We ran r²SCAN on HSE06 geometries on Ta substituting for Hf (Ta_Hf) in hafnium oxide (#29) (charge -2, spin 1/2, about C1 symmetry, nucleus: O with 2 Hf at 2.03 to 2.10 Å and 1 Ta at 2.08 Å, 2.08 Å from the atom with the most spin) (remark: this charge is never the stable one; the electron may be partly the host's own) and found that its ¹⁷O quadrupole coupling constant is 2.49 MHz and its Voronoi spin population of the atom is 0.044 electrons.